First-principles data

Lu2Pd3S6 (space group Im-3m)
functional: rev-vdW-DF2
volume: 26 Å³ per atom

La2PdIrO6 (space group P21/c)
functional: DFT-r2SCAN
theoretical band gap: 0.2 eV